compound, system, functional, remark, A_iso(⁶⁹Ga) [MHz], anisotropic part (A∥ − a_iso)/2 of the ⁶⁹Ga hyperfine interaction [MHz]
wurtzite gallium(III) nitride, "Mn-S pair (Mn_{Ga}–S_{N}), charge +1, spin 2, about Cs symmetry, nucleus: Ga with 4 N at 1.93 to 1.96 Å, 3.28 Å from the atom with the most spin, mean of 2 alike", DD-PBE0 on HSE06 geometries, the isotropic part lacks core polarization, 18.0, 1.15